First-principles data

With r2SCAN, we obtain for an O atom (bonded to 1 In and 2 Ga; 2.97 Å from the defect) at an O vacancy holding one H (charge -1; as H on metal; the missing O was bonded to 3 In; nearest metals In at 2.0 Å, In at 2.2 Å, In at 2.3 Å, Ga at 3.2 Å and Zn at 3.6 Å) in underdense amorphous InGaZnO4 of density 4.75 g/cm³ (remark: such values missed their lab check; a learned potential made the glass; it may ionize in a larger cell; metals trap two of the electrons, and in HSE06 such forms are almost never as stable as charge +1) a ¹⁷O quadrupole coupling C_Q (eQV_zz/h) of 6.51 MHz and a quadrupole asymmetry parameter η of 0.25.